DFT-r2SCAN predicts that orthorhombic Ir3Y2Si5(011) in Ibam has a γ_surf of 1.71 J m⁻².

DFT-r2SCAN gives orthorhombic Ti2CaBaO6(010) in Amm2 (remark: may be polar) a γ_surf of 3.55 J m⁻².

DFT-r2SCAN predicts that tetragonal Zn2Ag9Sr(211) in I41/amd has a γ_surf of 0.92 J m⁻².

r²SCAN+rVV10 gives orthorhombic AlCdCuTe3(010) in C2221 a γ_surf of 0.53 J m⁻².

DFT-r2SCAN gives orthorhombic Sn6PdSr2(203) in Cmce a γ_surf of 0.73 J m⁻².

DFT-r2SCAN predicts that rhombohedral InScTe2(10-17) in R-3m has a γ_surf of 0.26 J m⁻².

DFT-r2SCAN predicts that monoclinic BiAg3Se4(201) in C2/m has a γ_surf of 0.38 J m⁻².

DFT-r2SCAN gives cubic Al31Co(221) in Pm-3m (spin polarization neglected) a γ_surf of 1.07 J m⁻².

r²SCAN+U+rVV10 predicts that triclinic Ni5Na4O10(120) in P-1 has a γ_surf of 0.86 J m⁻².

DFT-r2SCAN gives tetragonal Cu2Pd3(105) in P4/mmm a γ_surf of 1.54 J m⁻².

DFT-r2SCAN predicts that tetragonal Ga2Zr2Sc(101) in P4/mbm has a γ_surf of 1.90 J m⁻².

DFT-r2SCAN gives cubic Sn4Ni3Th3(110) in I-43d (spin polarization neglected) a γ_surf of 1.21 J m⁻².

DFT-r2SCAN gives tetragonal Ti7Ca8SiO24(101) in I4/m a γ_surf of 1.20 J m⁻².

DFT-PBEsol predicts that the (314) surface of CoSi4 in I4/mmm (no spin) has a γ_surf of 1.45 J m⁻².

r²SCAN+rVV10 gives the (001) surface of Zr4GaP in P4/mcc a γ_surf of 2.15 J m⁻².

DFT-r2SCAN gives orthorhombic Ga3LaCaO7(221) in Cmm2 a γ_surf of 1.08 J m⁻².